DFT results

hexagonal Mg3Ru3Ga2B in P-62m, neutral Mg antisite on the Ru site (MgRu), supercell size: 27 atoms
functional: r2SCAN
largest displacement magnitude among host-lattice atoms: 0.189 Å

Sc2TaCo3 in P4/mmm
functional: optPBE-vdW
average DOS within approximately ±0.4 eV of the Fermi level: 0.826 states/eV per atom
spin polarisation near the Fermi level: 6.34 %
max. atomic spin moment ms: 0.720 Bohr magnetons

hexagonal Ta5As2P3 in P-6m2, substitutional Ge impurity at the As site (GeAs), 1 in every 6 substituted
functional: HSE12
average DOS within approximately ±0.4 eV of the Fermi level: 0.161 states/eV per atom

Co4NiCu in P3m1
functional: r2SCAN
remark: without LO-TO splitting
highest-frequency Γ mode without LO–TO splitting: 276 1/cm

rhombohedral BaAgZn2 in R3m
functional: optB88-vdW
average DOS within approximately ±0.4 eV of the Fermi level: 0.619 states/eV per atom

cubic YMn3Al4O12 in Im-3
functional: PBEsol+U
remark: not the ground state
max. atomic spin moment ms: 3.937 Bohr magnetons

1T-TaTe2 in P-3m1, freestanding sheet, 4L
functional: N12
average DOS within approximately ±0.2 eV of the Fermi level: 0.626 states/eV per atom

cubic Cu3AsS4 in P-43m, neutral Cl interstitial (Cl(i)), 32-atom supercell, referenced to the pure elements
functional: PBEsol
defect formation energy: 1.36 eV